According to r²SCAN+rVV10, the reaction Ge-H* + Ru(EtCp)2 → Ge-Ru(EtCp)* + EtCpH (Ru(EtCp)2 = bis(ethylcyclopentadienyl)ruthenium) on Si0.5Ge0.5(100)-(2×1), with one H on each dimer atom (1.22 nm² cell) (remark: one random arrangement of the alloy) has a H–C separation at the saddle point for the bond that forms of 1.14 angstrom, a Ru–Ge separation at the saddle point for the bond that forms of 3.95 angstrom, a Ge–H separation at the saddle point for the bond that breaks of 2.99 angstrom, a smallest of the 5 scissile ruthenium–carbon bond distances at the transition state of 2.19 angstrom, a longest ruthenium–carbon distance in the transition state among the 5 such bonds broken in the reaction of 2.33 angstrom and a lower bound on the imaginary frequency of the transition state of 317 cm⁻¹. According to r²SCAN+rVV10, the reaction Ru(tmm)(CO)3 → Ru(tmm)(CO)2* + CO (Ru(tmm)(CO)3 = tricarbonyl(trimethylenemethane)ruthenium) at a full inhibitor layer of butylphosphonic acid (bound by BuPO3H2 + OH* → PC4H10O3* + H2O; 3.8 per nm²), less one molecule per cell, on amorphous RuO2 film on Ru(0001) bearing 3.8 OH/nm² (model of the native oxide on Ru) (slab cell with a surface area of 1.57 nm²) (remark: not checked against measurements; from a constrained structure, not a true saddle; one patch of a glass that a learned potential made; the reference layer relaxed to a lower form) has a surface reaction barrier starting from the adsorbed state of 3.54 eV. At the r²SCAN+rVV10 level, the reaction MoCl5 → MoCl4* + Cl* at a full inhibitor layer of octylphosphonic acid (bound by OctPO3H2 → PC8H18O3* + ½ H2; 5.9 per nm²) on clean Mo(110) surface (slab cell with a surface area of 1.54 nm²) (remark: not checked against measurements; from a constrained structure, not a true saddle; the adsorbed precursor is ionized, so this holds only at about one per cell) shows a surface reaction barrier starting from the adsorbed state of 8.04 eV. According to transition-state theory on optB88-vdW//r²SCAN+rVV10, the reaction Hf(NEtMe)4 → Hf(NEtMe)3* + NEtMe* (Hf(NEtMe)4 = tetrakis(ethylmethylamido)hafnium) on amorphous HfO2 with 6.7 OH per nm² (1.19 nm² cell, gas at 10 Pa) (remark: r2SCAN+rVV10 missed its lab check on sticking probabilities; crowded by its periodic images; includes a rearrangement of the surface; one patch of a glass that a learned potential made; with estimated vibrations) has a log10[k(250 °C)/s⁻¹] for the adsorbed precursor state reacting of -0.5. At the transition-state theory on r²SCAN+rVV10 level, the reaction Ru(tmm)(CO)3 → Ru(tmm)(CO)2* + CO* (Ru(tmm)(CO)3 = tricarbonyl(trimethylenemethane)ruthenium) at a full inhibitor layer of trichloro(propyl)silane (bound by Si(nPr)Cl3 → SiC3H7Cl2* + Cl*; 2.0 per nm²), less one molecule per cell, on clean Cu(111) surface (10 Pa gas pressure, 1.48 nm² cell) (remark: not checked against measurements; a higher saddle may lie on the way; the inhibitors move aside, over an unknown barrier; with estimated vibrations) shows a log10 of the back-reaction rate constant in s⁻¹ at 250 °C of 6.1. At the transition-state theory on ωB97M-V//r²SCAN+rVV10 level, the reaction O-H* + Ru(EtCp)2 → O-Ru(EtCp)* + EtCpH (Ru(EtCp)2 = bis(ethylcyclopentadienyl)ruthenium) at a full inhibitor layer of (diethylamino)trimethylsilane (bound by SiMe3(NEt2) + H* → SiC3H9* + C4H11N; 2.8 per nm²), less one molecule per cell, on amorphous SiO2 surface with an OH density of 4.1 nm⁻² (10 Pa gas pressure, 1.45 nm² cell) (remark: not checked against measurements; one patch of a glass that a learned potential made; the slab has a lower form; with estimated vibrations) shows a log10(k_des/s⁻¹) of the gaseous product at 250 °C of 10.8. At the transition-state theory on r²SCAN+rVV10 level, HfCl4 adsorbed on a full inhibitor layer of butanethiol (bound by BuSH + OH* → C4H9S* + H2O; 5.5 per nm²), less one molecule per cell, on hydroxyl-covered wurtzite ZnO(0001) (bridging OH coverage 5.6 nm⁻²) (slab cell with a surface area of 1.44 nm²) (remark: not checked against measurements; the polar slab has an unscreened field; with estimated vibrations) shows a kB T² d ln k_des/dT for molecular desorption at 250 °C of 0.82 eV, a log10 of the prefactor of molecular desorption in s⁻¹ at 250 °C of 17.9, a lg(k_des/s⁻¹), molecular desorption, T = 150 °C of 8.2, a lg(k_des/s⁻¹), molecular desorption, T = 250 °C of 10.0 and a lg(k_des/s⁻¹), molecular desorption, T = 350 °C of 11.3. At the rev-vdW-DF2//r²SCAN+rVV10 level, the reaction Ru(PhEt)(Et-chd) → Ru(PhEt)* + Et-chd (Ru(PhEt)(Et-chd) = (1-ethyl-1,4-cyclohexadiene)(ethylbenzene)ruthenium) on Si(100)-(2×1), with one Cl on each dimer atom (1.18 nm² cell) (remark: r2SCAN+rVV10 missed its lab check on barriers; a lower path may exist; a spin crossing wasn't calculated; crowded by its periodic images) shows a transition-state energy relative to the separated reactants of 1.37 eV. At the transition-state theory on optB88-vdW//r²SCAN+rVV10 level, the reaction Ru(tmm)(CO)3 → Ru(tmm)(CO)2* + CO* (Ru(tmm)(CO)3 = tricarbonyl(trimethylenemethane)ruthenium) at a full inhibitor layer of imidazole (bound by imidazole → C3H3N2* + ½ H2; 3.9 per nm²), less one molecule per cell, on bare TiN(100) (1.78 nm² cell, gas at 10 Pa) (remark: not checked against measurements; from a constrained structure, not a true saddle; the inhibitors move aside, over an unknown barrier; the product can fall back, so it assumes a further step that takes 1 s; the top may be a constrained point on the way into the layer; with estimated vibrations) shows a log10 of the net rate per site in s⁻¹ at 150 °C, ignoring competing reactions of -2.6, a log10 of the net rate per site in s⁻¹ at 250 °C, ignoring competing reactions of -3.3 and a log10 of the net rate per site in s⁻¹ at 350 °C, ignoring competing reactions of -4.9. According to rev-vdW-DF2//r²SCAN+rVV10, the reaction Mo(NMe2)3* + H2 → MoH(NMe2)2* + HNMe2 on amorphous MoO3 with 4.1 OH per nm² (a model of molybdenum's native oxide), carrying the product of O-H* + Mo(NMe2)4 → O-Mo(NMe2)3* + HNMe2 (slab cell with a surface area of 1.46 nm²) (remark: not checked against measurements; a spin crossing wasn't calculated; includes a rearrangement of the surface; its electronic state is in doubt; one patch of a glass that a learned potential made; the precursor's own reaction is doubtful) has a surface reaction barrier starting from the adsorbed state of 0.98 eV. At the transition-state theory on optB88-vdW//r²SCAN+rVV10 level, tricarbonyl(trimethylenemethane)ruthenium adsorbed on a full inhibitor layer of 1,3-diisopropylimidazol-2-ylidene (bound by IiPr → C9H15N2* + ½ H2; 1.9 per nm²) on bare Ru(0001) (1.57 nm² cell) (remark: not checked against measurements; with estimated vibrations) shows a lg(k_des/s⁻¹), molecular desorption, T = 150 °C of 11.9 and a lg(k_des/s⁻¹), molecular desorption, T = 250 °C of 13.0. At the transition-state theory on rev-vdW-DF2//r²SCAN+rVV10 level, the reaction [C4H9S]* + Ru(tmm)(CO)3 → [C4H9S]Ru(tmm)(CO)2* + CO (Ru(tmm)(CO)3 = tricarbonyl(trimethylenemethane)ruthenium) at a full inhibitor layer of butanethiol (bound by BuSH → C4H9S* + ½ H2; 6.1 per nm²), less one molecule per cell, on bare W(110) (1.48 nm² cell, gas at 10 Pa) (remark: not checked against measurements; from a constrained structure, not a true saddle; the reference layer relaxed to a lower form; the separated products may be too high; the top may be a constrained point on the way into the layer; with estimated vibrations) shows a log10 of the net rate per site in s⁻¹ at 150 °C, ignoring competing reactions of -26.9, a log10 of the net rate per site in s⁻¹ at 250 °C, ignoring competing reactions of -22.1 and a log10 of the net rate per site in s⁻¹ at 350 °C, ignoring competing reactions of -18.8. According to transition-state theory on optB88-vdW//r²SCAN+rVV10, H2 adsorbed on amorphous WO3 with 4.1 OH per nm² (a model of tungsten's native oxide), carrying the product of O-H* + RuCp2 → O-Ru(C5H5)* + CpH (slab cell with a surface area of 1.46 nm²) (remark: not checked against measurements; one patch of a glass that a learned potential made; the precursor's own reaction is doubtful) has a kB T² d ln k_des/dT for molecular desorption at 250 °C of 0.02 eV, a lg(k_des/s⁻¹), molecular desorption, T = 150 °C of 11.8, a lg(k_des/s⁻¹), molecular desorption, T = 250 °C of 11.9, a lg(k_des/s⁻¹), molecular desorption, T = 350 °C of 11.9 and a lg(k_des/s⁻¹), molecular desorption, T = 450 °C of 11.9. At the transition-state theory on HSE06-D3(BJ)//r²SCAN+rVV10 level, HfCl4 adsorbed on a full inhibitor layer of (dimethylamino)trimethylsilane (bound by SiMe3(NMe2) + H* → SiC3H9* + C2H7N; 2.3 per nm²) on rutile SnO2(110) bearing 4.7 on-top (terminal) OH and 4.7 bridging OH per square nanometre (10 Pa gas pressure, 1.29 nm² cell) (remark: not checked against measurements; sensitive to the slab's thickness; with estimated vibrations) shows a log₁₀ of the equilibrium fractional surface coverage of the undissociated molecule at 250 °C, reactions excluded of -9.4. At the r²SCAN+rVV10 level, bis(ethylcyclopentadienyl)ruthenium adsorbed on (0001) surface of β-Si3N4 bearing 6.0 Si-H bonds and 6.0 NH groups per square nanometer (slab cell with a surface area of 1.50 nm²) (remark: not checked against measurements) shows an adsorption energy for molecular (undissociated) adsorption, negative if favourable of -0.75 eV. According to transition-state theory on optB88-vdW//r²SCAN+rVV10, dicarbonyl(cyclopentadienyl)(ethyl)ruthenium adsorbed on wurtzite CoO(0001) with 5.7 bridging OH per nm² (a model of cobalt's native oxide) (1.40 nm² cell, gas at 10 Pa) (remark: not checked against measurements; this method nearly closes the oxide's gap) has a log₁₀ of the equilibrium fractional surface coverage of the undissociated molecule at 250 °C, reactions excluded of -6.8.